{"formula": "amorphous In-Ga-Zn oxide (In:Ga:Zn = 3:1:2)", "case": "Ga atom (bonded to 4 O at 1.82 to 1.90 Å), defect-free, quenched sample 2", "xc": "r2SCAN with semicore states", "remark": "such values missed their lab check; a learned potential made the glass", "quadrupole coupling C_Q of ⁷¹Ga [MHz]": 11.3}
{"formula": "InGaZnO₄ (amorphous)", "case": "Ga atom (neighbours O at 1.91, 1.93, 1.96 and 2.17 Å; H at 1.67 Å; nearest metal Ga at 3.10 Å; 1.67 Å from the defect) at an O vacancy holding one H (charge +1; as H on metal; the missing O was bonded to 1 In, 1 Ga and 1 Zn; nearest metals Ga at 2.0 Å, In at 2.3 Å, Zn at 2.5 Å, Ga at 2.8 Å and Ga at 3.2 Å)", "xc": "HSE06 on r2SCAN geometries", "remark": "such values missed their lab check; a learned potential made the glass", "quadrupole coupling C_Q of ⁷¹Ga [MHz]": -21.7, "field-gradient asymmetry η": 0.21}
{"formula": "amorphous In-Ga-Zn oxide (In:Ga:Zn = 2:1:1)", "case": "Ga atom (bonded to 5 O at 1.83 to 2.25 Å), defect-free, quenched sample 6", "xc": "r2SCAN meta-GGA", "remark": "such values missed their lab check; a learned potential made the glass", "quadrupole coupling C_Q of ⁷¹Ga [MHz]": 21.4, "field-gradient asymmetry η": 0.36}
{"formula": "Ga₂O₃ (amorphous)", "case": "Ga atom (bonded to 6 O; 3.98 Å from the defect) at interstitial H (charge -1; as H on metal; nearest metals Ga at 1.6 Å, Ga at 1.7 Å, Ga at 2.5 Å, Ga at 2.6 Å and Ga at 3.2 Å)", "xc": "HSE06 on r2SCAN geometries", "remark": "such values missed their lab check; a learned potential made the glass; usually not the lowest form at this charge; the sign means little, as η is near 1", "quadrupole coupling C_Q of ⁷¹Ga [MHz]": -10.1}
{"formula": "amorphous In-Ga oxide (In:Ga = 3:1)", "case": "Ga atom (bonded to 4 O; 3.34 Å from the defect) at interstitial H (charge -1; as H on metal; nearest metals In at 1.8 Å, In at 2.0 Å, Ga at 3.3 Å, Ga at 3.4 Å and Ga at 3.5 Å)", "xc": "r2SCAN meta-GGA", "remark": "such values missed their lab check; a learned potential made the glass; usually not the lowest form at this charge; includes a lasting rearrangement of the glass", "quadrupole coupling C_Q of ⁷¹Ga [MHz]": 13.7, "field-gradient asymmetry η": 0.46}
{"formula": "amorphous Ga-Zn oxide (Ga:Zn = 2:1)", "case": "Ga atom (bonded to 4 O; 2.98 Å from the defect) at interstitial H (charge +1; as a hydroxyl; nearest metals Ga at 2.4 Å, Zn at 2.5 Å, Ga at 2.7 Å, Ga at 2.8 Å and Zn at 2.8 Å)", "xc": "r2SCAN meta-GGA", "remark": "such values missed their lab check; a learned potential made the glass", "quadrupole coupling C_Q of ⁷¹Ga [MHz]": 13.0, "field-gradient asymmetry η": 0.18}
{"formula": "amorphous In-Ga-Zn-O (In:Ga:Zn = 1:2:1)", "case": "Ga atom (bonded to 4 O at 1.80 to 1.86 Å), quenched structure 1, no defects", "xc": "r2SCAN meta-GGA", "remark": "such values missed their lab check; a learned potential made the glass", "quadrupole coupling C_Q of ⁷¹Ga [MHz]": -10.4, "field-gradient asymmetry η": 0.80}
{"formula": "amorphous In-Ga-Zn oxide (In:Ga:Zn = 1:1:2)", "case": "Ga atom (bonded to 4 O; 2.91 Å from the defect) at an O vacancy holding two H (charge 0; as two H on metals; the missing O was bonded to 3 In and 1 Zn; nearest metals In at 2.1 Å, Zn at 2.3 Å, In at 2.5 Å, In at 2.6 Å and Zn at 3.4 Å)", "xc": "HSE06 on r2SCAN geometries", "remark": "such values missed their lab check; a learned potential made the glass; includes a lasting rearrangement of the glass", "quadrupole coupling C_Q of ⁷¹Ga [MHz]": 15.7}